Compound  Functional  Remark  Shortest distance to an Se atom at the transition state of the lowest-barrier hop [Å]  Height above the topmost atom of the clean surface at the saddle point of the lowest-barrier hop [Å]  net atomic charge from Bader analysis at the saddle of the easiest hop [e]  Adatom local spin magnetic moment, magnitude, by Hirshfeld analysis at the saddle of the minimum-barrier hop [μB]
single Ru adatom on a WSe2 monolayer  r2SCAN+rVV10  -  2.43  1.82  0.21  1.81
a single Cu adatom on monolayer 1T-PtSe2  r2SCAN+rVV10  may depend on the cell and k-mesh  2.29  1.35  0.37  0.00